Calculated properties

Q: What does HISS give for a Ge dangling bond (backed by three Ge) near the interface of GeO2 on Ge(001) (0.9 Å into the Ge from interface 1, total charge +1, reaction: Ge-H + H on an anion → bare Ge + H2) (remark: one path at one site in one model; a doubtful saddle; no saddle lies above both ends; not checked against measurements)?
A: The energy of the transition state with respect to a lone neutral dangling bond, a free H2 molecule and a hole at the Ge VBM is 0.31 eV.